Formula, Space group, Case, Theory, Mean atomic volume [Å^3/atom]
Hg3SeTe2, C2, -, DFT-r2SCAN, 31.4
tetragonal DyPtSi3, "I4mm, no. 107", -, DFT-PBEsol, 17.1
orthorhombic Ta2Nb2AsN3, "Pmm2, no. 25", +1.6% biaxial strain in the (001) plane, DFT-HSE06, 12.5
tetragonal B3N2As, "I-4m2, no. 119", +0.75% uniaxial strain along [110], GFN1-xTB (tight binding), 8.3
orthorhombic Nb2PdSi2, "Immm, no. 71", -, MS1, 15.1
tetragonal Rb3K2AgO2Te, "P-4m2, no. 115", -, DFT-r2SCAN, 32.5
rhombohedral In2Al3As2Sb3, "R3m, no. 160", -1.5% biaxial strain in the (0001) plane, DFT-HSE06, 28.3
tetragonal Pd2PtSn, "P4/mmm, no. 123", -, HISS, 15.9